Computed values

With PBEsol0+SOC, we obtain for RbCdInBr6 (P312) (on the lattice of RbCdInCl6) a calculated smallest direct gap of 4.478 eV. Calculations on InGaAlN3 (Cm) with SCAN yield a calculated smallest direct gap of 1.628 eV. Calculations on NaCaCdInBr6 (R3) with DFT-PBEsol yield a calculated smallest direct gap of 2.557 eV. With DFT-r2SCAN, we obtain for LiZnNO4 (I-4) a calculated smallest direct gap of 5.746 eV.